First-principles data

r2SCAN predicts that Ca2MgGaN (P4/mmm) has a small-sphere absorption in water over the 400–700 nm range of 20 μm²/μm³ and a small-sphere absorption in water over the 700–1350 nm range of 15 μm²/μm³.
r2SCAN gives Au<sub>3</sub>PtTi<sub>8</sub> (P4/mmm) a reflectance (λ = 450 nm) of 57 %, a reflectance (λ = 550 nm) of 60 %, a reflectance (λ = 633 nm) of 58 % and a reflectance (λ = 650 nm) of 60 %.
r²SCAN+U predicts that V<sub>2</sub>TiO<sub>4</sub> (Fd-3m) has a minimum Ti–O interatomic distance of 1.85 Å and a minimum V–O interatomic distance of 2.13 Å.
r²SCAN+U gives MnSrF<sub>5</sub> (C2/c) a Mn NQCC (absolute value) of 47.9 MHz and a highest nuclear quadrupole resonance frequency of manganese of 13.6 MHz.
r²SCAN+rVV10 gives Bi<sub>2</sub>PtCa<sub>6</sub> (P-62m) an atomic volume of 30 A^3/atom.
r2SCAN gives Pb<sub>2</sub>K<sub>2</sub>RbF<sub>7</sub> (C2/m) a number of electrons in occupied 6p states per Pb atom of 0.8, a mean energy of the filled lead 6p states measured from the valence band edge of -3.54 eV, a number of electrons in occupied 2p states per F atom of 5.7 and a mean energy of the filled fluorine 2p states measured from the valence band edge of -2.90 eV.
r2SCAN gives Cu<sub>3</sub>Ni<sub>4</sub>Ti (I4/mmm) a bulk modulus of 192 GPa.
r2SCAN predicts that Ta4AlP (P4/mcc) has a plasma frequency ω<sub>p</sub> of 2.35 eV, a √⟨v_F²⟩ of 2.78 ×10⁵ m/s, a ρ<sub>0</sub> × λ of 27.7 ×10⁻¹⁶ Ω m², a lowest plasma frequency ω<sub>p</sub> of 2.33 eV, a Drude plasma energy (maximum over directions) of 2.36 eV and a ρλ product along the best axis of 27.0 ×10⁻¹⁶ Ω m².
r²SCAN+U gives FeCuY<sub>2</sub>O<sub>6</sub> (P2<sub>1</sub>/c) a single-crystal elastic constant C46 of 0.3 GPa.
r²SCAN+rVV10 predicts that NpAuFrSe<sub>3</sub> (Cmcm) has an electron effective mass m<sub>e</sub>* along the a direction of 2.2 m0 and an electron m* (∥ c) of 5.4 m0.
r2SCAN gives RuCo<sub>2</sub>Zr<sub>3</sub> (P4/mmm) a small-sphere absorption in water over the 400–700 nm range of 10 μm²/μm³ and a small-sphere absorption in water over the 700–1350 nm range of 5.9 μm²/μm³.
r2SCAN predicts that InZn<sub>8</sub> (I4/mmm) has an ε<sub>1</sub> at 633 nm of -33 and an imaginary dielectric function ε<sub>2</sub>(633 nm) of 3.3.
HSE06 predicts that U<sub>2</sub>CuBa<sub>3</sub>S<sub>9</sub> (Cm) has a theoretical E<sub>gap</sub> of 1.2 eV.
r2SCAN gives GaZn<sub>3</sub>Sr<sub>4</sub> (Pmm2) a μ_0M_s of 0.034 T and a spin polarisation at the Fermi level of 4 %.
r2SCAN predicts that TiYBa<sub>2</sub>O<sub>6</sub> (Fm-3m) has a mean O spin moment together with the spin it induces in its surroundings of 0.17 μ_B.
r²SCAN+U gives MnPbNaO<sub>4</sub> (Imma) a number of electrons in occupied 2p states per O atom of 5.0 and a mean energy of the filled oxygen 2p states measured from the valence band edge of -2.83 eV.
r2SCAN gives BiIn<sub>3</sub>Ti<sub>12</sub> (Pmmm) a magnitude of the spin contribution to the titanium magnetic moment in the presence of SOC of 0.81 μ_B and a net spin moment μ<sub>S</sub> from a spin-orbit calculation of 13.74 μB per formula unit.
r2SCAN gives PdIrTa<sub>2</sub> (P4/mmm) a single-crystal elastic constant C11 of 445 GPa, a single-crystal elastic constant C12 of 140 GPa, a single-crystal elastic constant C13 of 166 GPa, a single-crystal elastic constant C33 of 419 GPa, a single-crystal elastic constant C44 of 130 GPa and a single-crystal elastic constant C66 of 37.8 GPa.
r2SCAN predicts that Pd<sub>4</sub>Mg<sub>2</sub>ScY (R-3m) has an E<sub>f</sub> of -0.8 eV per atom.
r2SCAN predicts that Ni<sub>2</sub>Zr<sub>2</sub>Sc (C2/m) has a rigidity modulus of 33.7 GPa, an E-modulus of 91.7 GPa, a Poisson's ratio ν of 0.36, a crystal density of 6.35 g/cm³, a bulk modulus B of 110 GPa and a universal anisotropic index of 1.5.
r2SCAN predicts that Ga<sub>2</sub>Rh<sub>2</sub>Sr<sub>3</sub> (Pbcm) has an average partial charge on strontium by Bader partitioning of 1.26 e, an average partial charge on rhodium by Bader partitioning of -1.34 e and an average partial charge on gallium by Bader partitioning of -0.55 e.
r2SCAN predicts that CrMo<sub>3</sub>V<sub>4</sub> (P4/mmm) has an ε<sub>2</sub> at 3 eV excluding the intraband (Drude) term of 24 and an ε<sub>2</sub> at 5 eV excluding the intraband (Drude) term of 13.
r²SCAN+rVV10 gives Hg<sub>2</sub>SBrCl (C2/m) an average partial charge on mercury by Bader partitioning of 0.68 e, an average partial charge on sulfur by Bader partitioning of -0.40 e, an average partial charge on bromine by Bader partitioning of -0.37 e and an average partial charge on chlorine by Bader partitioning of -0.58 e.
r2SCAN gives CoYSi<sub>3</sub> (I4mm) an ε<sub>1</sub> at 633 nm of 2.0 and an imaginary dielectric function ε<sub>2</sub>(633 nm) of 28.